formula	symmetry	method	result
Mg3Ir4Al	P4/mmm, #123	r2SCAN meta-GGA	imaginary part of the dielectric constant due to interband transitions at 3 eV 9.3; imaginary part of the dielectric constant due to interband transitions at 5 eV 6.1
Ti2Pt3Si4	Cmce, #64	r2SCAN meta-GGA	imaginary part of the dielectric constant due to interband transitions at 0.5 eV 39; imaginary part of the dielectric constant due to interband transitions at 0.75 eV 36; imaginary part of the dielectric constant due to interband transitions at 1 eV 26; imaginary part of the dielectric constant due to interband transitions at 1.25 eV 26; imaginary part of the dielectric constant due to interband transitions at 1.5 eV 24; imaginary part of the dielectric constant due to interband transitions at 2 eV 23
Sr3Pd3Ga8	Immm, #71	r2SCAN meta-GGA	imaginary part of the dielectric constant due to interband transitions at 3 eV 14; imaginary part of the dielectric constant due to interband transitions at 5 eV 5.7
Y4Cu3In	R-3m, #166	r2SCAN meta-GGA	imaginary part of the dielectric constant due to interband transitions at 0.5 eV 72; imaginary part of the dielectric constant due to interband transitions at 0.75 eV 36; imaginary part of the dielectric constant due to interband transitions at 1 eV 20; imaginary part of the dielectric constant due to interband transitions at 1.25 eV 15; imaginary part of the dielectric constant due to interband transitions at 1.5 eV 12; imaginary part of the dielectric constant due to interband transitions at 2 eV 11
SrRh5P3	Cmcm, #63	r2SCAN meta-GGA	imaginary part of the dielectric constant due to interband transitions at 3 eV 14; imaginary part of the dielectric constant due to interband transitions at 5 eV 6.3
Rh5Zn2SnB2	P4/mbm, #127	r2SCAN meta-GGA	imaginary part of the dielectric constant due to interband transitions at 3 eV 13; imaginary part of the dielectric constant due to interband transitions at 5 eV 8.3
Ni3InGa2	P6/mmm, #191	r2SCAN meta-GGA	imaginary part of the dielectric constant due to interband transitions at 0.5 eV 23; imaginary part of the dielectric constant due to interband transitions at 0.75 eV 29; imaginary part of the dielectric constant due to interband transitions at 1 eV 30; imaginary part of the dielectric constant due to interband transitions at 1.25 eV 36; imaginary part of the dielectric constant due to interband transitions at 1.5 eV 31; imaginary part of the dielectric constant due to interband transitions at 2 eV 15
La6Ga5Al	Immm, #71	r2SCAN meta-GGA	imaginary part of the dielectric constant due to interband transitions at 0.5 eV 4.7; imaginary part of the dielectric constant due to interband transitions at 0.75 eV 25; imaginary part of the dielectric constant due to interband transitions at 1 eV 45; imaginary part of the dielectric constant due to interband transitions at 1.25 eV 54; imaginary part of the dielectric constant due to interband transitions at 1.5 eV 44; imaginary part of the dielectric constant due to interband transitions at 2 eV 23
Fe3SnGe	R-3m, #166	r2SCAN meta-GGA	imaginary part of the dielectric constant due to interband transitions at 3 eV 11; imaginary part of the dielectric constant due to interband transitions at 5 eV 10
La2GaGe	Amm2, #38	r2SCAN meta-GGA	imaginary part of the dielectric constant due to interband transitions at 0.5 eV 13; imaginary part of the dielectric constant due to interband transitions at 0.75 eV 12; imaginary part of the dielectric constant due to interband transitions at 1 eV 18; imaginary part of the dielectric constant due to interband transitions at 1.25 eV 21; imaginary part of the dielectric constant due to interband transitions at 1.5 eV 17; imaginary part of the dielectric constant due to interband transitions at 2 eV 18
Zr6AlO	R-3	r2SCAN meta-GGA	imaginary part of the dielectric constant due to interband transitions at 0.5 eV 64; imaginary part of the dielectric constant due to interband transitions at 0.75 eV 44; imaginary part of the dielectric constant due to interband transitions at 1 eV 41; imaginary part of the dielectric constant due to interband transitions at 1.25 eV 33; imaginary part of the dielectric constant due to interband transitions at 1.5 eV 30; imaginary part of the dielectric constant due to interband transitions at 2 eV 22
ScTiCoNi	F-43m	r2SCAN meta-GGA	imaginary part of the dielectric constant due to interband transitions at 3 eV 16; imaginary part of the dielectric constant due to interband transitions at 5 eV 10
Tb4Ni13C4	Cmmm	r2SCAN meta-GGA	imaginary part of the dielectric constant due to interband transitions at 0.5 eV 74; imaginary part of the dielectric constant due to interband transitions at 0.75 eV 47; imaginary part of the dielectric constant due to interband transitions at 1 eV 33; imaginary part of the dielectric constant due to interband transitions at 1.25 eV 27; imaginary part of the dielectric constant due to interband transitions at 1.5 eV 23; imaginary part of the dielectric constant due to interband transitions at 2 eV 19
Hf2PtZn	Amm2, #38	r2SCAN meta-GGA	imaginary part of the dielectric constant due to interband transitions at 0.5 eV 46; imaginary part of the dielectric constant due to interband transitions at 0.75 eV 43; imaginary part of the dielectric constant due to interband transitions at 1 eV 42; imaginary part of the dielectric constant due to interband transitions at 1.25 eV 27; imaginary part of the dielectric constant due to interband transitions at 1.5 eV 26; imaginary part of the dielectric constant due to interband transitions at 2 eV 22
ZrGaSn	Cmcm, #63	r2SCAN meta-GGA	imaginary part of the dielectric constant due to interband transitions at 0.5 eV 27; imaginary part of the dielectric constant due to interband transitions at 0.75 eV 19; imaginary part of the dielectric constant due to interband transitions at 1 eV 20; imaginary part of the dielectric constant due to interband transitions at 1.25 eV 21; imaginary part of the dielectric constant due to interband transitions at 1.5 eV 23; imaginary part of the dielectric constant due to interband transitions at 2 eV 27
Ca2Rh5Sn4	Fmmm, #69	r2SCAN meta-GGA	imaginary part of the dielectric constant due to interband transitions at 3 eV 8.3; imaginary part of the dielectric constant due to interband transitions at 5 eV 6.4
Sr3Pa2ZrN6	C2/m, #12	r2SCAN meta-GGA	imaginary part of the dielectric constant due to interband transitions at 3 eV 3.7; imaginary part of the dielectric constant due to interband transitions at 5 eV 6.5
BaMgAu2Ga	I-4m2, #119	r2SCAN meta-GGA	imaginary part of the dielectric constant due to interband transitions at 3 eV 9.0; imaginary part of the dielectric constant due to interband transitions at 5 eV 6.0
HoHg2	P6/mmm, #191	r2SCAN meta-GGA	imaginary part of the dielectric constant due to interband transitions at 0.5 eV 18; imaginary part of the dielectric constant due to interband transitions at 0.75 eV 17; imaginary part of the dielectric constant due to interband transitions at 1 eV 19; imaginary part of the dielectric constant due to interband transitions at 1.25 eV 25; imaginary part of the dielectric constant due to interband transitions at 1.5 eV 21; imaginary part of the dielectric constant due to interband transitions at 2 eV 17
ZrTi2O	Cmmm	r2SCAN meta-GGA	imaginary part of the dielectric constant due to interband transitions at 3 eV 15; imaginary part of the dielectric constant due to interband transitions at 5 eV 7.1
SrY2S3	Immm, #71	r2SCAN meta-GGA	imaginary part of the dielectric constant due to interband transitions at 3 eV 0.83; imaginary part of the dielectric constant due to interband transitions at 5 eV 4.1
VS2	R-3m	r2SCAN+rVV10	imaginary part of the dielectric constant due to interband transitions at 3 eV 4.8; imaginary part of the dielectric constant due to interband transitions at 5 eV 11
Cu2IrIn	P4/mmm, #123	r2SCAN meta-GGA	imaginary part of the dielectric constant due to interband transitions at 3 eV 14; imaginary part of the dielectric constant due to interband transitions at 5 eV 7.9
La6P2TeS3	C2/m, #12	r2SCAN+rVV10	imaginary part of the dielectric constant due to interband transitions at 3 eV 4.8; imaginary part of the dielectric constant due to interband transitions at 5 eV 7.0